{"compound": "orthorhombic NiGe", "space_group": "Pnma", "method": "optB86b-vdW", "mean density of states in a window of roughly ±0.4 eV centred on EF [states/eV per atom]": 0.332}
{"compound": "Cu4SnGeS2Te4", "space_group": "Pmn21", "system": "2 + 2 superlattice", "method": "DFT (LDA)", "mean density of states in a window of roughly ±0.4 eV centred on EF [states/eV per atom]": 0.309}